Computed values

Task: estimate the r²SCAN+rVV10 result for Ca3Mn4Bi4Te [R-3m].
Answer: net magnetization 0.00 μB per atom

Q: What does DFT-r2SCAN give for ScAl₃B₄O₁₂ [#5]?
A: The net magnetization is 0.00 μB per atom.

Q: What does r²SCAN+rVV10 give for h-BN-type magnesium monoxide?
A: The net magnetization is 0.00 μB per atom.

Q: What does r²SCAN+rVV10 give for Nb₄P₃N [#12]?
A: The net magnetization is 0.00 μB per atom.

Q: What does DFT-r2SCAN give for CaRu₂As₂ [#139]?
A: The net magnetization is 0.00 μB per atom.

Q: What does r²SCAN+U give for ZrTi₂O₅ [#15]?
A: The net magnetization is 0.00 μB per atom.

Q: What does DFT-r2SCAN give for TaVO₃F₄ [#9]?
A: The net magnetization is 0.00 μB per atom.

Q: What does DFT-r2SCAN give for Zn₉Ti₃V₄N₁₆ [#81] (remark: the magnetic order is undecided)?
A: The net magnetization is 0.05 μB per atom.